Relaxed structures from a DFT study of interstitial O near the interface of amorphous HfO2 on amorphous In3GaZn2O8

They can include metastable forms and reference structures, such as a clean host or a free molecule. Learned potentials proposed many of the starting structures, and made any amorphous part.

A periodic cell (Ga20Hf80In60O321Zn40, charge -2), relaxed in HSE06:
521
Lattice="11 11 0 -11 11 0 0 0 26.6804" pbc="T T T"
O 4.158 5.764 0.246
In 1.725 9.199 0.224
In -9.218 9.288 0.233
O 4.348 16.774 0.33
O -5.715 10.869 0.417
O -5.543 14.584 0.541
O 5.005 11.056 0.555
Ga 0.933 4.058 0.732
O -7.481 8.29 0.709
O 3.491 8.297 0.739
Zn -5.014 12.727 0.697
Ga 0.807 15.085 0.762
O -0.43 5.378 0.931
In -1.427 12.838 0.939
In -1.296 1.815 0.955
O -0.484 16.425 0.954
O 0.429 7.759 1.1
Zn 5.043 12.912 1.12
O 0.477 18.797 1.077
O -3.952 5.285 1.442
Zn -4.07 7.365 1.48
Zn 6.946 7.493 1.498
O 7.443 9.661 1.464
O -2.116 7.325 1.584
O -3.564 9.655 1.584
O -3.95 16.445 1.608
O -2.073 18.415 1.588
In -1.374 9.397 1.79
In -1.33 20.432 1.784
O 0.617 2.572 1.886
O 0.715 10.178 1.88
O -10.251 10.254 1.882
In 1.885 11.926 1.914
In -8.972 11.988 1.858
O 0.603 13.586 1.905
O 1.965 5.031 2.006
In -6.095 9.525 1.965
In 4.818 9.531 1.966
O 1.945 16.072 1.968
In 3.689 6.491 2.103
In 3.674 17.542 2.097
Zn 7.219 11.429 2.224
In -2.071 5.242 2.337
Ga 0.747 6.426 2.382
O 3.538 13.156 2.434
Zn -5.187 15.021 2.364
In -2.079 16.323 2.42
Ga 0.755 17.491 2.394
O -1.71 11.42 2.482
O 9.241 11.415 2.482
O -7.452 13.188 2.545
O 6.442 13.289 2.514
Zn 5.952 15.136 2.47
O -4.494 13.144 2.629
Zn -3.717 11.282 2.662
O -1.808 3.194 2.784
O -5.606 7.613 2.783
O 5.355 7.658 2.785
O -1.797 14.247 2.779
O -7.826 10.412 2.875
O 3.098 10.427 2.949
Zn 3.037 3.815 3.343
O 2.126 7.336 3.257
Zn 3.013 14.832 3.252
O 2.145 18.384 3.261
O 4.628 5.054 3.491
O 5.77 10.732 3.53
O 4.604 16.035 3.451
O -0.489 5.956 3.659
In 1.535 9.223 3.676
O -5.269 10.602 3.692
O -0.463 17.024 3.678
In 1.585 20.297 3.668
Zn -6.721 11.916 3.804
Zn 4.205 11.862 3.844
O -0.744 9.089 3.885
O -0.701 20.129 3.89
In 0.02 3.367 3.997
Zn 7.776 13.418 3.961
Zn -3.19 13.511 3.993
In 0.019 14.345 4
O -3.099 5.608 4.23
O 0.666 12.284 4.321
O -3.032 16.67 4.328
O 0.633 1.325 4.351
In -1.038 11.107 4.53
In 9.95 11.133 4.524
In 5.787 6.558 4.645
In -5.241 6.56 4.665
In -1.758 7.367 4.659
In -1.742 18.436 4.682
O 1.84 3.994 4.822
O 7.281 8.116 4.847
O 1.857 14.981 4.763
O -3.716 8.051 4.934
O -2.984 11.645 4.928
O 8.012 11.672 4.949
In 6.616 9.946 5.294
In -4.387 9.867 5.428
O -7.529 12.249 5.508
O 3.47 12.327 5.515
O -1.192 3.69 5.646
O 3.839 6.907 5.696
O -9.145 9.282 5.735
O 1.833 9.286 5.734
O -3.903 14.102 5.716
O 7.069 14.084 5.676
O -1.177 14.669 5.654
O 3.825 17.886 5.694
Ga -2.902 4.643 5.845
Ga -2.885 15.667 5.895
In 2.61 5.277 6.24
In 2.596 16.245 6.221
O 4.728 9.713 6.313
In -9.469 12.149 6.253
In 1.528 12.111 6.257
O -4.689 5.491 6.353
O -4.681 16.514 6.367
O -1.099 7.901 6.546
Ga -7.667 8.444 6.531
Ga 3.343 8.471 6.508
O -6.252 9.657 6.452
O -0.351 11.012 6.539
O 10.654 11.016 6.541
O -1.099 18.922 6.577
Ga -6.756 11.382 6.929
Ga 4.255 11.404 6.912
In -3.372 12.416 6.934
In 7.62 12.415 6.945
Zn -5.484 14.593 6.885
Zn 5.508 14.588 6.868
Zn 0.314 9.149 6.974
Zn 0.328 20.168 6.971
O -3.521 10.359 7.244
O 7.409 10.354 7.196
O -5.43 12.551 7.399
O 5.563 12.571 7.407
O 3.838 4.248 7.505
O -2.202 5.3 7.457
O 1.02 5.505 7.501
O 3.829 15.238 7.495
O -2.177 16.289 7.498
O 1.02 16.485 7.493
In -0.428 3.966 7.659
In -0.42 14.946 7.677
O 0.842 2.246 7.93
Ga -1.861 7.034 7.934
O -8.277 11.288 7.938
O 2.732 11.273 7.911
O 0.846 13.227 7.927
Ga -1.857 18.033 7.951
O -1.932 2.295 8.069
O -1.928 13.287 8.076
Zn -4.625 6.037 8.169
O 2.813 8.105 8.244
Zn -4.651 17.053 8.178
O 2.792 19.088 8.261
In -0.708 11.555 8.574
In 10.305 11.566 8.564
O -3.471 7.548 8.738
O 7.53 7.546 8.744
O -4.668 15.071 8.822
O 6.331 15.07 8.815
O 0.469 9.745 8.865
O 0.474 20.749 8.874
Zn 1.469 6.714 8.983
Zn 1.462 17.701 8.98
In -3.972 9.653 9.116
In 7.025 9.655 9.083
O -0.606 7.008 9.287
O -0.598 18.001 9.298
Zn -5.571 12.316 9.415
Zn 5.419 12.313 9.417
Zn -8.864 12.909 9.356
Zn 2.127 12.913 9.363
In 4.304 4.451 9.549
In -8.392 9.773 9.53
In 2.616 9.774 9.521
In 4.302 15.451 9.535
O -5.977 10.387 9.593
O 5.009 10.381 9.576
In -2.983 3.335 9.742
O 9.031 10.025 9.731
O 7.285 12.231 9.733
O -0.977 4.219 9.785
O -5.739 6.405 9.825
O 5.263 6.41 9.836
O -1.967 10.027 9.755
O -3.708 12.241 9.753
In -2.979 14.339 9.751
O -0.967 15.21 9.802
O -7.012 13.441 9.895
O 3.981 13.443 9.893
O 2.658 5.637 10.246
O 2.654 16.628 10.244
Ga -0.507 8.782 10.256
Ga -0.507 19.785 10.256
O -0.584 1.184 10.515
O -0.58 12.185 10.523
O 1.318 8.012 10.704
O 2.309 11.428 10.741
O 1.311 19.007 10.714
Ga -1.218 5.885 10.769
O -8.688 11.43 10.753
Ga -1.212 16.884 10.778
In -4.011 7.033 10.99
In 6.996 7.044 10.99
In 3.763 7.165 11.136
In 3.76 18.16 11.125
O 1.641 2.946 11.178
O -3.006 5.248 11.164
O -4.359 9.052 11.177
O 6.643 9.064 11.157
O 1.641 13.941 11.185
O -3.002 16.253 11.165
O -1.854 7.64 11.323
In -2.473 11.57 11.272
In 8.521 11.56 11.253
O -1.852 18.644 11.327
O -7.437 9.126 11.517
O 3.567 9.132 11.53
Ga 5.157 10.114 11.54
In -0.398 3.014 11.576
Ga -5.845 10.112 11.552
In -0.395 14.011 11.594
O -2.494 2.688 11.762
Zn -10.254 11.367 11.843
Zn 0.75 11.364 11.847
O -2.489 13.694 11.778
In -7.444 12.905 11.926
In 3.552 12.903 11.926
O 4.037 4.054 12.112
In 2.022 4.763 12.099
O -0.212 9.667 12.074
O 4.035 15.046 12.114
In 2.025 15.76 12.103
O -0.217 20.673 12.074
O -0.138 5.217 12.153
O -5.582 11.875 12.232
O 5.414 11.87 12.226
O -0.132 16.219 12.162
O -5.611 6.734 12.543
O 5.396 6.748 12.548
In 1.305 8.304 12.772
In 1.302 19.305 12.773
Zn -2.974 4.188 12.901
Zn -2.966 15.2 12.907
O 8.06 10.691 13.036
O -0.19 1.499 13.147
O 2.586 6.575 13.148
In -1.894 8.776 13.076
O -2.931 10.69 13.053
In -1.893 19.782 13.081
O -0.19 12.487 13.158
O 2.58 17.572 13.154
Ga 4.959 5.095 13.272
Ga 4.961 16.083 13.274
O -5.81 9.839 13.644
O -8.385 12.001 13.567
O 2.607 11.992 13.56
O 5.2 9.846 13.672
O -0.316 7.475 13.844
O -4.615 15.114 13.809
O 6.379 15.087 13.81
O 1.208 3.909 13.93
O 1.213 14.902 13.935
O -0.316 18.479 13.852
Zn -5.147 8.036 13.987
Zn 5.858 8.037 14.002
O -3.286 7.73 14.094
O 7.719 7.736 14.106
Hf -4.657 11.411 14.216
Hf 6.346 11.414 14.218
Zn -7.633 10.356 14.328
Zn 3.368 10.358 14.332
O -1.813 4.568 14.405
Hf -0.046 5.561 14.354
O -1.804 15.573 14.412
Hf -0.037 16.564 14.357
O 2.231 8.766 14.611
O 2.229 19.766 14.611
Hf 1.172 2.014 14.678
Zn -1.232 11.714 14.712
Zn 9.771 11.721 14.693
Hf 1.175 13.008 14.686
O 4.304 5.31 15.003
O 4.301 16.297 15.003
O -5.783 12.944 15.091
O 5.199 12.926 15.104
Hf 3.103 7.002 15.333
Hf 3.107 17.998 15.327
O -10.529 10.935 15.373
O 0.477 10.934 15.388
O -2.956 11.489 15.412
O 8.055 11.478 15.392
Zn -2.726 6.738 15.588
Zn -2.716 17.737 15.595
O -0.567 2.431 15.663
O -6.13 7.97 15.677
O 4.868 7.978 15.689
O -0.563 13.429 15.664
O 1.468 5.885 15.79
Hf -5.187 14.925 15.781
Hf 5.8 14.909 15.785
O 1.477 16.879 15.791
O -5.197 10.739 16.135
O -1.01 5.96 16.225
O 5.849 10.764 16.186
O -8.55 13.393 16.206
O 2.451 13.359 16.227
O -0.997 16.958 16.232
O -7.908 10.717 16.281
O 3.113 10.705 16.291
Hf -1.754 3.866 16.43
O -4.079 5.473 16.384
O -3.523 13.849 16.404
O 7.464 13.828 16.396
Hf -1.733 14.869 16.438
O -4.074 16.484 16.397
Hf -9.649 9.732 16.68
Hf 1.36 9.736 16.696
Hf -6.69 12.225 16.814
Hf 4.325 12.21 16.85
O -3.375 7.965 17.063
O 7.628 7.963 17.071
O 2.405 7.829 17.191
Hf 5.792 8.941 17.217
Hf -5.212 8.95 17.202
O 2.406 18.825 17.187
Hf 7.769 11.938 17.323
Hf -3.223 11.972 17.337
O -6.37 14.428 17.331
O 4.618 14.408 17.34
O -0.238 8.309 17.379
O -0.232 19.298 17.384
O 0.126 4.138 17.576
Hf 0.63 6.433 17.616
O 0.155 15.136 17.579
Hf 0.649 17.428 17.618
O -1.547 10.727 17.677
O 9.452 10.711 17.673
Hf 2.006 3.344 17.887
Hf 2.039 14.337 17.899
O -1.774 2.112 18.236
O -2.366 4.695 18.197
O -1.737 13.129 18.225
O -2.345 15.698 18.204
Hf -3.929 6.043 18.349
O -5.105 12.278 18.255
O 5.927 12.288 18.32
O -5.692 7.409 18.447
Hf -1.977 8.848 18.351
Hf -3.917 17.035 18.365
Hf -1.969 19.83 18.357
O 5.309 7.409 18.462
O -6.513 9.905 18.536
O 4.495 9.911 18.549
O 7.207 10.048 18.535
O -3.799 10.064 18.511
O -9.733 10.69 18.46
O 1.278 10.703 18.473
O -7.666 12.901 18.639
O 2.175 5.208 18.695
O 3.358 12.893 18.681
O 2.192 16.204 18.7
O 0.872 2.163 19.089
O 0.902 13.176 19.12
Hf -0.526 0.599 19.223
Hf -0.514 11.608 19.224
O -5.005 15.805 19.328
O 5.98 15.806 19.306
Hf -0.952 3.721 19.424
Hf -5.788 13.999 19.418
Hf -0.919 14.73 19.427
O -0.313 5.927 19.478
O -2.67 7.224 19.496
Hf -7.321 8.186 19.492
Hf 3.669 8.178 19.501
Hf 5.229 14.005 19.459
O -0.284 16.92 19.495
O -2.649 18.212 19.5
O 1.558 7.77 19.766
O 1.567 18.766 19.775
O -0.967 9.527 19.978
Hf -5.106 10.735 20.04
Hf 5.891 10.726 20.049
O -0.978 20.502 20
Hf -8.516 11.699 20.064
Hf 2.491 11.707 20.108
O -4.13 13.411 20.332
O 6.818 13.429 20.508
Hf 1.535 5.819 20.629
Hf 1.555 16.815 20.634
O -1.182 1.985 20.694
O -2.307 4.532 20.714
O 3.649 6.567 20.707
O -6.497 12.078 20.675
O 4.506 12.059 20.735
O -1.173 12.997 20.695
O -2.26 15.559 20.715
O 3.661 17.546 20.672
O -8.28 9.769 20.774
O 2.719 9.768 20.77
O 5.06 9.048 20.943
O -5.941 9.05 20.923
O 0.471 4.042 21.003
O -10.378 11.215 20.981
O 0.623 11.232 21.003
O 0.501 15.028 21.032
Hf -1.714 6.377 21.134
O -6.692 14.721 21.147
Hf 0.704 9.117 21.196
O 4.311 14.702 21.167
Hf -1.689 17.39 21.16
Hf 0.723 20.106 21.201
O -3.686 10.616 21.384
O 7.312 10.646 21.399
O -8.723 12.977 21.637
O 2.294 12.957 21.729
O 0.096 7.036 21.83
Hf -3.532 14.465 21.871
O 0.13 18.013 21.87
Hf 7.492 14.483 21.991
Hf 0.308 2.18 22.065
O -2.966 7.625 22.108
Hf 0.311 13.184 22.081
O -3.009 18.62 22.078
Hf 4.371 5.467 22.307
Hf 4.407 16.508 22.271
O -4.577 5.198 22.39
O -4.591 16.177 22.399
O 2.229 5.647 22.539
O 2.263 16.659 22.54
Hf -6.888 13.169 22.642
Hf 3.907 9.143 22.674
Hf -7.09 9.174 22.67
Hf -2.814 9.545 22.73
Hf 8.21 9.517 22.668
Hf 4.15 13.163 22.675
O 1.96 8.611 22.826
O -0.795 9.427 22.797
O 1.973 19.584 22.838
O -0.781 20.389 22.793
O -4.804 13.262 22.94
O -2.115 5.375 23.065
O -6.766 11.08 23.078
O 4.208 11.054 23.133
O -2.118 16.458 23.084
O -2.198 13.694 23.241
O -2.134 2.631 23.291
O -6.166 7.391 23.271
O 4.881 7.357 23.301
O 6.187 13.36 23.264
O 4.026 15.055 23.65
O 0.47 0.724 23.67
O 0.592 11.703 23.73
O -6.937 15.017 23.702
O 0.393 3.297 23.789
Hf -3.701 6.564 23.819
Hf 1.282 6.911 23.802
O 0.362 14.259 23.824
Hf -3.766 17.569 23.796
Hf 1.344 17.878 23.838
O -2.36 10.982 24.236
O -3.58 8.555 24.348
O 7.319 8.623 24.277
O 8.606 10.906 24.253
O -8.038 12.735 24.352
Hf -1.378 15.212 24.547
Hf -1.303 4.243 24.585
Hf -3.709 12.707 24.58
O 3.185 12.838 24.57
Hf -0.526 10.303 24.702
O -4.771 10.887 24.718
Hf 7.535 12.699 24.688
Hf -0.49 21.258 24.684
O -7.171 9.243 24.843
O -0.079 5.924 24.93
O 3.802 9.227 24.857
O -0.074 16.922 24.913
O -5.241 5.797 24.989
O 2.729 6.592 24.989
O 6.14 11.193 24.975
O 2.829 17.336 25.041
O -5.23 16.723 25.058
Hf 1.154 1.942 25.201
O 0.522 8.537 25.232
Hf -6.768 11.283 25.217
O 0.615 19.529 25.229
Hf 4.124 11.14 25.288
Hf 1.135 12.937 25.263
O -5.728 13.119 25.337
O -3.079 14.504 25.442
O -2.965 3.482 25.52
O -2.557 6.142 25.508
O -2.584 17.201 25.522
Hf 4.474 7.334 25.606
Hf -6.486 7.429 25.587
Hf 3.841 15.359 25.617
Hf -6.823 15.043 25.748
Hf -3.761 9.862 26.135
Hf 7.309 9.865 26.069
O -0.096 0.56 26.184
O -0.37 3.157 26.203
O -0.197 11.632 26.209
O -0.467 14.173 26.224
O -1.682 20.151 26.205
O 2.294 3.457 26.277
Zn -4.242 4.696 26.311
O -1.713 9.183 26.281
O 2.13 14.546 26.267
Hf -0.97 7.117 26.376
O 5.251 14.189 26.398
Hf -0.941 18.124 26.375
O -8.507 11.308 26.509
O 2.345 11.282 26.49
Zn -4.034 15.869 26.451
O -4.892 8.206 26.589
O 6.058 8.295 26.558
O -3.192 12.034 26.627
O 7.992 11.953 26.646
